First-principles data

AlPO₄ (Cmmm, orthorhombic)
functional: r2SCAN0
calculated E_g (direct): 6.558 eV

strontium silver gold antimonide Sr₂AgAu₄Sb₃ (P4̄m2, tetragonal)
functional: PBEsol
DOS within ~0.2 eV of E_F: 0.321 states/eV per atom

intermetallic ZrAuAl (F4̄3m, cubic), -1% biaxial strain in the (001) plane
functional: PBEsol
energy relative to the unstrained structure: 2.456 meV/atom
mean biaxial stress (tension positive): -1.935 GPa

ordered Sn₀.₅Si₀.₅O₂ (P2/c, monoclinic)
functional: TASK
remark: doubtful
harmonic average of the effective mass of holes over crystal directions: 2.177 mₑ